intermetallic Ni2In3 [P-3m1] by r2SCAN + Boltzmann transport (remark: this method missed its lab check) → electron-phonon resistivity at 295 K along [100] 6.38 μΩ-cm, ρ_c(295 K), phonon-limited 9.38 μΩ-cm, orientationally averaged phonon-limited resistivity at 295 K 7.14 μΩ-cm
indium tantalum selenide (InTaSe2) [P-6m2] by PBEsol + Boltzmann transport with electron-phonon scattering (remark: the same calculation in r2SCAN missed its lab check; the lattice has imaginary phonons at 295 K in one or more functionals; the phonons aren't converged) → electron-phonon resistivity at 295 K along [100] 66.0 μΩ-cm, ρ_c(295 K), phonon-limited 56.6 μΩ-cm, resistivity due to phonon scattering at T = 295 K (1/σ_avg, with σ averaged over directions) 62.5 μΩ-cm, carrier mean free path of the electrons at 295 K, as the ρλ product over the electron-phonon resistivity 4.08 nm
intermetallic Li2PdIn [F-43m] by RPBE + Boltzmann transport (remark: the same calculation in r2SCAN missed its lab check) → phonon-limited electrical resistivity at 295 K 9.56 μΩ-cm, phonon-limited electrical resistivity at 373 K 12.3 μΩ-cm, phonon-limited electrical resistivity at 673 K 22.7 μΩ-cm
In [I4/mmm] by RPBE + Boltzmann transport → electron-phonon resistivity at 295 K along [100] 11.3 μΩ-cm, ρ_c(295 K), phonon-limited 11.4 μΩ-cm, orientationally averaged phonon-limited resistivity at 295 K 11.3 μΩ-cm